When Hg$_{2}$CdS$_{2}$Se (space group #5) is calculated with r2SCAN meta-GGA, the heat of formation is -0.42 eV per atom.
When Co$_{3}$NbSi$_{4}$ (space group #146) is calculated with RPA@r2SCAN, the heat of formation is -0.23 eV per atom.
When Ga$_{2}$CuLaMg (space group #119) is calculated with LAK (remark: doubtful: it includes the strain energy of another functional's geometry), the heat of formation is -0.46 eV per atom.
We ran DFT-LDA on Al$_{5}$PtIr$_{4}$ (space group #123) (remark: doubtful: it includes the strain energy of another functional's geometry) and found that its heat of formation is -0.93 eV per atom.
When AlInCaCl$_{4}$F$_{2}$ (space group #5) is calculated with PET-MAD-S 1.6 (machine-learned potential), the heat of formation is -2.46 eV per atom.
When RuZrN (space group #129) is calculated with BLYP, the heat of formation is -0.99 eV per atom.
We ran MACE-MPA-0 (machine-learned potential) on Hf$_{2}$SrBa$_{3}$Se$_{4}$S$_{4}$ (space group #1) and found that its heat of formation is -1.79 eV per atom.
We ran r2SCAN meta-GGA on SrCaAl (space group P4/nmm) and found that its heat of formation is -0.11 eV per atom.
We ran HSE06 hybrid DFT on CdMg$_{3}$STe$_{3}$ (space group #160) and found that its heat of formation is -1.01 eV per atom.
We ran MS1 on TiLa$_{2}$MgO$_{6}$ (space group #12) and found that its heat of formation is -3.44 eV per atom.
When AlTlCu$_{2}$Se$_{2}$S$_{2}$ (space group #1) is calculated with DFT-LDA, the heat of formation is -0.53 eV per atom.
When Ag$_{5}$MgSr (space group #119) is calculated with r2SCAN meta-GGA, the heat of formation is -0.20 eV per atom.
When HfSrSi2O7 (space group Cmcm) is calculated with r2SCAN meta-GGA, the heat of formation is -3.29 eV per atom.
We ran r2SCAN meta-GGA on CaBi2S3O (space group Cm) and found that its heat of formation is -1.16 eV per atom.
When Rh$_{2}$FeHf$_{3}$ (space group #123) is calculated with SevenNet-0 (machine-learned potential) (remark: doubtful: it relaxed to a cell whose proportions differ from the given one's by over 8%), the heat of formation is -0.74 eV per atom.
When CuAuSr$_{2}$As$_{2}$ (space group #187) is calculated with PET-MAD-S 1.6 (machine-learned potential), the heat of formation is -0.99 eV per atom.
When V3MoCu4Al4 (space group I4mm) is calculated with PET-MAD-S 1.6 (machine-learned potential), the heat of formation is -0.20 eV per atom.
When Cd$_{3}$ZnMg$_{2}$O$_{6}$ (space group #1) is calculated with GGA-PBEsol, the heat of formation is -1.62 eV per atom.
We ran HSE06 hybrid DFT on Pt2CuZn (space group Pmm2) (remark: doubtful: it includes the strain energy of another functional's geometry) and found that its heat of formation is -0.38 eV per atom.
When PtSeBr$_{2}$ (space group #11) is calculated with rVV10, the heat of formation is -0.46 eV per atom.
When InAsO3 (space group R3m) is calculated with GGA-PBEsol, the heat of formation is -1.39 eV per atom.
We ran rVV10 on NbMoS$_{2}$Se$_{2}$ (space group #187) and found that its heat of formation is -0.89 eV per atom.
We ran r2SCAN+D3(BJ) on WMo2S5Se (space group P3m1) and found that its heat of formation is -0.99 eV per atom.
We ran vdW-DF3-opt2 on Cu3Al (space group I4/mmm) (remark: doubtful: it includes the strain energy of another functional's geometry) and found that its heat of formation is -0.19 eV per atom. When Cu3Al (phase not stated) is measured, the formation enthalpy is -16.8 kcal/mol (298 K).
We ran PET-OMAD-S (machine-learned potential) on AgGa3As2Te2 (space group P-4m2) and found that its heat of formation is -0.24 eV per atom.
When W$_{3}$Hf$_{2}$CN$_{4}$ (space group #156) is calculated with r2SCAN meta-GGA, the heat of formation is -0.79 eV per atom.
We ran HSE06 hybrid DFT on MnHfBr6 (space group R-3) and found that its heat of formation is -1.46 eV per atom.
When GaSc$_{3}$O (space group #221) is calculated with DFT-LDA, the heat of formation is -1.79 eV per atom.
We ran PET-OMAD-S+D3(BJ) (machine-learned potential) on CaAu$_{2}$SiSe$_{2}$Te$_{2}$ (space group #5) and found that its heat of formation is -0.43 eV per atom.
When Nb$_{4}$CN (space group #12) is calculated with r2SCAN meta-GGA, the heat of formation is -0.79 eV per atom.
When B2 ZnZr is calculated with LDA+SOC, the heat of formation is -0.31 eV per atom.
We ran r2SCAN meta-GGA on K$_{3}$Cs$_{3}$TeS$_{2}$Se$_{3}$ (space group #146) and found that its heat of formation is -1.11 eV per atom.